According to PBEsol on HSE06 geometries, the boron–germanium complex (B_Si–Ge_Si) in β-trisilicon tetranitride (charge 0, spin 1/2, about Cs symmetry, nucleus: Si with 4 N at 1.70 to 1.81 Å, 1.81 Å from the atom with the most spin) (remark: the isotropic part lacks core polarization) has an isotropic part of the ²⁹Si hyperfine tensor of 17.2 MHz and an axial component b of the ²⁹Si hyperfine tensor (A∥ = a + 2b) of 0.29 MHz.
At the PBEsol on HSE06 geometries level, a fluorine-for-carbon substitution complexed with a vanadium-for-silicon substitution in 4H-carborundum (4H polytype, charge +1, spin 3/2, on the hexagonal site of C and the quasi-cubic site of Si, about C1 symmetry, nucleus: Si with 3 C at 1.85 to 1.87 Å, 3.16 Å from the atom with the most spin) (remark: this charge is never the stable one; a state with opposed spins is lower; the ground state is unsure; the isotropic part lacks core polarization) shows an isotropic part of the ²⁹Si hyperfine tensor of -65.4 MHz and an axial component b of the ²⁹Si hyperfine tensor (A∥ = a + 2b) of -16.4 MHz.
At the r2SCAN on HSE06 geometries level, the antimony–selenium complex (Sb_Si–Se_Si) in elemental silicon (charge 0, spin 1/2, about C3v symmetry, nucleus: Si with 4 Si at 2.36 Å, 5.8 Å from the atom with the most spin, mean of 6 alike) (remark: probably depends on the cell's size; the isotropic part lacks core polarization) shows an isotropic part of the ²⁹Si hyperfine tensor of -19.9 MHz and an axial component b of the ²⁹Si hyperfine tensor (A∥ = a + 2b) of -0.46 MHz.
According to r2SCAN on HSE06 geometries, the phosphorus–oxygen complex (P_Ge–O_i) in zinc-blende Si0.5Ge0.5 (No. 216) (an ordered alloy, charge 0, spin 1/2, about Cs symmetry, nucleus: Si with 1 P at 2.32 Å and 3 Ge at 2.37 to 2.41 Å, 2.32 Å from the atom with the most spin, mean of 2 alike) (remark: this charge is never the stable one; probably depends on the cell's size; sensitive to the k-mesh; the isotropic part lacks core polarization) has an isotropic part of the ²⁹Si hyperfine tensor of -67.4 MHz and an axial component b of the ²⁹Si hyperfine tensor (A∥ = a + 2b) of -5.88 MHz.
At the hybrid DFT (HSE06) level, the tin–zirconium complex (Sn_Si–Zr_Si) in quartz (silicon(IV) oxide) (No. 154) (charge +1, spin 1/2, about C1 symmetry, nucleus: Si with 4 O at 1.61 to 1.62 Å, 4.73 Å from the atom with the most spin) (remark: the isotropic part lacks core polarization) shows an isotropic part of the ²⁹Si hyperfine tensor of 0.70 MHz and an axial component b of the ²⁹Si hyperfine tensor (A∥ = a + 2b) of -0.10 MHz.